Calculated properties

(100) intermetallic MoPd$_8$ surface (I4/mmm), 8.2 Å film by DFT (r2SCAN) → surface energy 1.89 J/m²
Zr2Si (I4/mmm), (100) surface, 9.7 Å film by r²SCAN+SOC → surface energy 1.94 J/m²
(11-20) intermetallic LaNiCuGa surface (R3m), 4.2 Å film by hybrid DFT (HSE06) (remark: doubtful: it includes the strain energy of another functional's geometry) → surface energy 1.22 J/m²
MoCoNi$_2$Si$_5$ (molybdenum cobalt nickel silicide) (I-4m2), (100) surface, 7.5 Å film by DFT-LDA (remark: doubtful: it includes the strain energy of another functional's geometry) → surface energy 2.03 J/m²
LaNiGe (lanthanum nickel germanide) (P6$_3$/mmc), (11-20) surface, 8.2 Å film by DFT (PBEsol) → surface energy 1.41 J/m²
(100) Pb$_5$S$_3$SeTe surface (Imm2), 4.3 Å film by HISS+SOC (remark: doubtful: it includes the strain energy of another functional's geometry) → surface energy 0.15 J/m²
HfV2O6 (C2/m), (110) surface, 6.5 Å film by DFT (r2SCAN) → surface energy 0.70 J/m²
(110) intermetallic MnCu$_3$Al$_4$ surface (P4/mmm), 10.3 Å film by HISS (remark: doubtful: it includes the strain energy of another functional's geometry) → surface energy 0.97 J/m²
(100) trirutile-type NiSb$_2$O$_6$ surface, 4.7 Å film by hybrid DFT (HSE06) → surface energy 1.33 J/m²
(110) intermetallic Ta$_4$W$_5$Mo surface (P4/mmm), 9.0 Å film by BEEF-vdW (remark: doubtful: it includes the strain energy of another functional's geometry) → surface energy 3.09 J/m²
NiCu3 (I4/mmm), (100) surface, 5.3 Å film by r²SCAN+rVV10 (remark: doubtful: it includes the strain energy of another functional's geometry) → surface energy 2.32 J/m²
SrCoSi (P4/nmm), (100) surface, 5.8 Å film by DFT-LDA (remark: doubtful: it includes the strain energy of another functional's geometry) → surface energy 1.20 J/m²
Fe$_5$Si (iron silicide) (Cmmm), (010) surface, 11.8 Å film by HSEsol (remark: doubtful: it includes the strain energy of another functional's geometry) → surface energy 2.87 J/m²
(101) intermetallic NbPd$_2$Al$_3$ surface (P4/mmm), 5.6 Å film by DFT-LDA (remark: doubtful: it includes the strain energy of another functional's geometry) → surface energy 2.12 J/m²
(110) intermetallic NbVRu$_2$ surface (P4/mmm), 8.2 Å film by HISS (remark: doubtful: it includes the strain energy of another functional's geometry) → surface energy 3.13 J/m²
(001) intermetallic Nb$_6$Mo$_5$Co surface (Immm), 6.7 Å film by PET-OMat-S (machine-learned potential) → surface energy 2.63 J/m²